rhombohedral ZnCd₃TeSe₃ (R3m, No. 160) was studied in GGA-PBEsol, where its theoretical bandgap energy equals 0.7 eV.

Within PET-MAD-S 1.6 (machine-learned potential), trigonal Cu₃In₂GaS₃Se₃ (P31m, No. 157) is found to have a bulk modulus K of 64 GPa.

Within GGA-PBE, the tetragonal Pt-Au compound PtAu (110) surface (P4/mmm, No. 123) (8.0 Å film) is found to have a surface energy γ of 1.3 J/m2.

the tetragonal ordered Ge₀.₅Si₀.₅O₂ (100) surface (P4̄2₁m, No. 113) (8.7 Å film) was studied in rigid-ion Morse (force field), where its surface energy γ equals 1.9 J/m2.

Within GGA-PBEsol, the cubic Ti-Co compound TiCo (110) surface (Pm3̄m, No. 221) (12.5 Å film) is found to have an electron spin polarization in an energy window around E_F of 21.67 % and a maximum local spin moment of 0.732 μ_B.

Within PW91, the C16 Zr₂Ni (101) surface (I4/mcm, No. 140) (10.2 Å film) (remark: doubtful: it includes the strain energy of another functional's geometry) is found to have a surface energy γ of 1.9 J/m2.

Within PBE0@PBE, rhombohedral indium aluminum phosphide (In₅Al₂P₇) (R3m, No. 160) is found to have a theoretical largest eigenvalue gap in the neighborhood of the Fermi level of 2.547 eV and a theoretical energy gap between occupied and unoccupied states of 2.547 eV.

Within MACE-MPA-0 (machine-learned potential), rhombohedral indium aluminum gallium oxide (In₂AlGaO₆) (R3, No. 146) is found to have a cell volume per atom of 11 Å³/atom.